[RPA@r2SCAN] TaNb (P4/mmm, No. 123): energy relative to the Fd-3m order = 10.43 meV/atom
[EAM (force field)] TiW (P4/mmm, No. 123): energy relative to the Fd-3m order = 65.41 meV/atom